DFT results

formula	symmetry	case	theory	remark	result
amorphous Si3N4 with 4.3 NH2 and 4.3 NH per nm²	-	reaction Hf(NMe2)4 → HfC8H24N4* (in which the surface's N-Si bond parts; Hf(NMe2)4 = tetrakis(dimethylamido)hafnium), 1.16 nm² cell	HSE06-D3(BJ)//r²SCAN+rVV10	r2SCAN+rVV10 missed its lab check on barriers; its edge-sharing tetrahedra may be unusually reactive; one patch of a glass that a learned potential made; the slab has a lower form	ETS relative to the separated reactants -0.02 eV
a-SiO2 slab with 4.1 surface OH per nm²	-	reaction O-H* + RuO4 → O-RuO3(OH)* at a full inhibitor layer of 1,3-dimethylimidazol-2-ylidene (bound by IMe + H* → C5H9N2*; 0.7 per nm²), 1.45 nm² cell	rev-vdW-DF2//r²SCAN+rVV10	not checked against measurements; one patch of a glass that a learned potential made; the slab has a lower form	ETS relative to the separated reactants 0.87 eV; activation barrier from the adsorbed state 1.39 eV; inhibitor-induced shift in transition-state energy (inhibited minus uninhibited surface, each at its best site) 0.16 eV; final-state energy with products adsorbed, relative to reactants at infinite separation 0.58 eV
gaseous tBuCl	-	name: tert-butyl chloride	binary-encounter-Bethe (BEB) theory on Hartree-Fock orbitals with an ωB97M-V threshold	not checked against measurements	total ionization cross section at an incident electron energy of 12 eV 0.343 Å²; total ionization cross section at an incident electron energy of 15 eV 1.45 Å²; total ionization cross section at an incident electron energy of 20 eV 4.49 Å²; total ionization cross section at an incident electron energy of 30 eV 9.09 Å²; total ionization cross section at an incident electron energy of 50 eV 13.0 Å²; total ionization cross section at an incident electron energy of 70 eV 13.8 Å²
aqueous cleavage of the Si-O bond of SiF2-O in the ring SiF2O(SiH2O)3 (a cluster model of SiO2) by acid hydrolysis with H3O⁺	-	3 further explicit waters, etchant at 1 mol/L, associative path	PBE0-D3(BJ)/SMD//B3LYP-D4	this method missed its lab check; probably too high, as the hydronium must stay beside the bond	Gibbs free energy of the reactant complex relative to the separated reactants at 25 °C 39.1 kJ mol⁻¹; activation free energy from the separated reactants to the first transition state (Si–O bond formation) at 25 °C 78.1 kJ mol⁻¹; free energy of intermediate 1 (adduct) at 25 °C with respect to the separated reactants 70.8 kJ mol⁻¹; relative free energy of the second transition structure (H transfer) at 25 °C, with the sum of the isolated reactants set to zero 79.9 kJ mol⁻¹; ΔG(separated reactants → adduct Int2) at 25 °C 73.5 kJ mol⁻¹; ΔG(separated reactants → H-transfer TS3) at 25 °C 76.6 kJ mol⁻¹
CH3N* dissociation to CH3* + N* at the (321) surface of molybdenum	-	-	optB88-vdW//rev-vdW-DF2	the same calculation in rev-vdW-DF2 missed its lab check	intrinsic activation energy of the surface step, from the adsorbed reactant 1.50 eV
gaseous RuMeCl2⁻	-	triplet, anion of: dichloro(methyl)ruthenium	r²SCAN-D4//ωB97X-D3(BJ)	the singlet is spin-contaminated, so the true gap is probably about twice this	triplet-to-singlet electronic energy change 0.39 eV
InGaZnO4 (amorphous, quench rate = 270 K/ps)	-	In atom (with a share of the trapped electrons; neighbours O at 2.11, 2.14, 2.16 and 2.19 Å; nearest metal In at 2.85 Å; 4.11 Å from the defect) at interstitial H (charge -1; as a hydroxyl; nearest metals Ga at 2.2 Å, In at 2.6 Å, In at 2.6 Å, Zn at 2.9 Å and In at 3.4 Å)	r2SCAN meta-GGA	a learned potential made the glass; it may ionize in a larger cell; metals trap two of the electrons, and in HSE06 such forms are almost never as stable as charge +1	s-electron gain inside the atomic sphere vs. the same atom with no defect 0.08
gas-phase dissociation ZnPh2⁻ → ZnPh⁻ + Ph	-	-	ωB97M-V//ωB97X-D3(BJ)	not checked against measurements; the ion is at best metastable	ΔE_diss(0 K) 2.37 eV
a-HfO2 slab with 6.7 surface OH per nm²	-	reaction O-H* + Hf(NMe2)4 → O-Hf(NMe2)3* + HNMe2 (Hf(NMe2)4 = tetrakis(dimethylamido)hafnium) at a full inhibitor layer of hexamethyldisilazane (bound by SiMe3(NHSiMe3) + H* → SiC3H9* + SiC3H11N; 2.5 per nm²), 1.19 nm² cell, gas at 10 Pa	transition-state theory on optB88-vdW//r²SCAN+rVV10	not checked against measurements; a surface atom is drawn up, over an unknown barrier; one patch of a glass that a learned potential made; the top may be a constrained point on the way into the layer; with estimated vibrations	log10 of the site-normalised net rate (s⁻¹) at 150 °C, parallel reactions not considered -10.2; log10 of the site-normalised net rate (s⁻¹) at 250 °C, parallel reactions not considered -9.3; log10 of the site-normalised net rate (s⁻¹) at 350 °C, parallel reactions not considered -8.7
GaSb	-	Si interstitial	HSE06 hybrid DFT	a lower state may be missing; this method missed its lab check	highest stable charge state 2 e; lowest stable defect charge state 0.00 e
gaseous GaMe2(OAc)	-	name: (acetato)dimethylgallium	ωB97M-V//ωB97X-D3(BJ)	-	C 2p component of the MO emptied upon vertical ionization 77 %; Ga 4p component of the MO emptied upon vertical ionization 10 %; H 1s component of the MO emptied upon vertical ionization 6 %; root-mean-square radius of the orbital emptied on vertical ionisation 2.0 Å
hexagonal CaAgBi	P63/mmc, #194	r2SCAN structure	PBEsol + Boltzmann transport with a constant relaxation time	the same calculation in r2SCAN missed its lab check on Hall coefficients for a constant mean free path; without dispersion, so weakly bound layers or chains may lie too far apart; its Fermi surface is small, so slight doping could change this greatly; the mean Hall coefficient's sign depends on the scattering that is assumed; so anisotropic that a polycrystal's value can lie far from the mean	ordinary low-field Hall coefficient RH for B ∥ a at 295 K (negative for electrons) 33.3 ×10⁻¹⁰ m³/C; low-field ordinary Hall coefficient RH at 295 K for B ∥ c -15.7 ×10⁻¹⁰ m³/C; ordinary Hall coefficient R0 in the weak-field limit at 295 K, averaged over directions (negative for electron-like carriers) 17.0 ×10⁻¹⁰ m³/C
the aqueous equilibrium [Fe(H2O)6]²⁺ + C2H4NO2⁻ ⇌ [Fe(C2H4NO2)(H2O)4]⁺ + 2 H2O	-	ligand, in any protonation state: glycinate	ωB97M-V/SMD//B3LYP-D4 with 12 explicit outer waters	this method missed its lab check; the method's mean absolute error on like measurements is 1.8 log units	decadic logarithm of the complexation constant at 25 °C 4.8; ΔG°_rxn(25 °C) -27.6 kJ mol⁻¹
the fourth transition state in the aqueous cleavage of the Si-N bond of Si(NH2)3-NHSi(CH3)3 (a cluster model of SiCN) by acid hydrolysis with H3O⁺	-	3 further explicit waters, etchant at 1 mol/L, associative path; at this point: H transfer	B3LYP-D4/C-PCM	-	Si–N distance to the leaving group 1.818 Å; unsigned wavenumber of the imaginary mode 370 cm^-1
the gas-phase dissociative electron attachment e⁻ + iPr-fmd → (CH3)2CHNCHN⁻ + iPr	-	parent molecule: the neutral radical of the N,N'-diisopropylformamidinato ligand	CCSD(T)//ωB97X-D3(BJ)	not checked against measurements	thermochemical threshold at 0 K 1.33 eV
orthorhombic NiSi	Pnma, #62	(001) surface, MnP-type structure, axes b < a < c, 16.7 Å slab, cut between atomic planes 0.93 Å apart, with Si outermost on both sides, reconstructed in a cell of 5.11 × 6.69 Å, for the outermost Si atom	r2SCAN meta-GGA	-	partial charge from Bader analysis 0.44 e; shortest silicon-nickel distance 2.249 Å
cubic W	Im-3m, #229	isolated 0.67 nm thick (110) slab, 3 atomic layers, with 7 N atoms/nm² adsorbed in an ordered layer on the top face, 300 K, current along [001]	PBEsol on rescaled r²SCAN geometries	not checked against measurements	ballistic conductance per unit width G/W 8.41 G₀/nm; ballistic Landauer conductance per cross-sectional area G/A 0.973 ×10¹⁵ S/m²; ballistic conductance per unit area relative to bulk 0.984; CRTA conductivity divided by the bulk value at identical τ 0.665; fraction of the adsorbate-free film's ballistic conductance along the same lattice direction 0.677
4H-SiC(0001) slab with one OH adsorbed on every first-layer Si atom	-	band of the Si-O stretch of OH bonded to Si (mixed with the motion of the slab's own bonds; the lower in wavenumber of 2 such; 11 modes per cell), 1.0 nm² cell	rev-vdW-DF2	not checked against measurements; an idealized termination	integrated IR absorption intensity per cell, polarised along the surface normal 0.0 km/mol
tetragonal (P42/nmc) ZrO2 with Sc on 6.25% of the cation sites and compensating vacancies on 1.56% of the O sites	-	clamped to the polar phase's (111) plane at +2% biaxial strain, in its own lowest orientation, one quasi-random Zr30Sc2O63 cell	DFT (PBEsol)	the same calculation in r2SCAN+rVV10 missed its lab check; the tetragonal cell is distorted, and is tetragonal only on average	average low-frequency dielectric constant at constant strain 34.5; out-of-plane static dielectric constant (constant strain, fourfold axis ~55° from the surface normal) 28.3; smallest principal component of the clamped static dielectric tensor 21.2; middle eigenvalue of the static dielectric tensor at fixed strain 34.1; highest principal static k value at fixed strain 48.2
first transition state in the aqueous cleavage of the Si-Si bond of Si(OH)3-SiH3 (a cluster model of silicon) by OH⁻	-	2 further explicit waters, etchant at 1 mol/L, associative path; at this point: Si-O forms and H transfer	ωB97M-V/SMD//B3LYP-D4	-	Wiberg bond index of the Si–Si bond to the leaving group 0.88; q_IAO(central Si) 1.53 e; q_IAO(leaving Si) 0.27 e; forming-bond Si–O Wiberg index 0.21
near-interface oxygen vacancy in a-ZrO2/a-SiO2	-	5.6 Å into the amorphous ZrO2 from interface 1, at a site bonded to 3 Zr	TASK	one site in one model; a lower structure may be missing; the same calculation in HSE06 missed its lab check	thermodynamic charge-state transition energy (+2/+1) measured from the valence band top of amorphous ZrO2 3.62 eV
gaseous SiFBr3	-	name: tribromofluorosilane	B2GP-PLYP-D3(BJ)//ωB97X-D3(BJ)	not checked against measurements	adiabatic electron affinity (EA_a) 1.03 eV; vertical detachment energy of the anion 2.80 eV
gas-phase ion-pair formation e⁻ + SnH2(OMe) → SnH2⁻ + OCH3⁺ (rearranged) + e⁻	-	-	ωB97M-V//ωB97X-D3(BJ)	not checked against measurements	thermochemical threshold at 0 K 8.16 eV
bare TiN(100)	-	reaction MoO2Cl2 → MoO2Cl* + Cl* at a full inhibitor layer of trichloro(propyl)silane (bound by Si(nPr)Cl3 → SiC3H7Cl2* + Cl*; 1.7 per nm²), less one molecule per cell,, 1.78 nm² cell	r²SCAN+rVV10	not checked against measurements; its electronic state is in doubt	ETS relative to the separated reactants -3.21 eV; activation barrier from the adsorbed state 1.10 eV; inhibitor-induced shift in transition-state energy (inhibited minus uninhibited surface, each at its best site) 0.74 eV; final-state energy with products adsorbed, relative to reactants at infinite separation -3.38 eV
amorphous In-Zn-O with In:Zn = 1:2	-	In atom (neighbours O at 2.05, 2.08, 2.10, 2.18 and 2.63 Å; nearest metal Zn at 2.89 Å; 2.15 Å from the defect) at an O vacancy (charge +1; the missing O was bonded to 2 In and 1 Zn; nearest metals Zn at 1.7 Å, In at 2.1 Å, In at 2.1 Å, Zn at 2.9 Å and Zn at 3.2 Å)	r2SCAN meta-GGA	not checked against measurements; a learned potential made the glass; this method's Ga and In couplings were 30 to 70% too small in two measured radicals; the isotropic part lacks core polarization; this form is never the stable one in HSE06	¹¹⁵In Fermi contact hyperfine coupling 81.0 MHz; principal ¹¹⁵In hyperfine coupling constant of least magnitude 59.0 MHz; principal ¹¹⁵In hyperfine coupling constant of intermediate magnitude 67.0 MHz; ¹¹⁵In hyperfine coupling tensor principal component (largest in magnitude) 116 MHz
gas-phase reaction Al2(CH3)4Cl2 → 2 Al(CH3)2Cl	-	-	RPBE//PBE0-D3(BJ)	not checked against measurements	Δ_dissH(298 K) 83.7 kJ mol⁻¹
Ir	Fm-3m	kink in the B step (close-packed, with a triangular microfacet) on the (111) surface, unreconstructed, from the vicinal (9 11 5) surface with kinks 6.8 Å apart and terraces 7.8 Å wide, mean over the Ir atoms with 11 neighbours within 3.25 Å	DFT (PBEsol)	-	atomic shift from the bulk-truncated position perpendicular to the vicinal plane (positive toward the vacuum) 0.06 Å; mean bond strain with respect to the bulk crystal -0.1 %; centroid of the occupied d-projected DOS with respect to EF -3.60 eV
wurtzite-structure GaN with 16.7% of its cation sites occupied by In	-	(0001) film at -2% biaxial strain, one quasi-random Ga40In8N48 cell, single domain	r2SCAN meta-GGA	not checked against measurements	C11 359 GPa; C12 156 GPa; C13 105 GPa; C33 399 GPa; C44 83 GPa
non-crystalline Ga2O3	-	Ga atom (bonded to 5 O at 1.86 to 2.04 Å), defect-free, quenched sample 4	r²SCAN with semicore states	such values missed their lab check; a learned potential made the glass	⁷¹Ga quadrupole coupling constant (C_Q) -18.8 MHz
Li-Ga co-doped wurtzite ZnO with 8.33% Li and 8.33% Ga on the cation sites	-	stress-free, one quasi-random Zn40Li4Ga4O48 cell	DFT-LDA	not checked against measurements	longitudinal sound velocity v33^D 6.28 km s⁻¹
gas-phase ion-pair formation e⁻ + YH(vinyl)2 → Y(vinyl)2⁺ + H⁻ + e⁻	-	-	r²SCAN-D4//ωB97X-D3(BJ)	not checked against measurements	thermochemical threshold at 0 K 7.60 eV
wurtzite CdS	P63mc, #186	F substitutional on S	r²SCAN+rVV10	-	nearest-neighbour F–Cd distance, charge state +1 2.35 Å; off-centre displacement of the F atom at charge +1 0.44 Å; nearest-neighbour F–Cd distance, charge state -1 2.23 Å; off-centre displacement of the F atom at charge -1 1.37 Å